Computed values

YZrRu2 (space group P4/mmm, tetragonal) / DFT-r2SCAN / wavelength (dip in reflectance): 470 nm / reflectance (dip in reflectance): 41 %
Sc2GeTe (space group R3m, rhombohedral) / DFT-r2SCAN / wavelength (dip in reflectance): 660 nm / reflectance (dip in reflectance): 39 %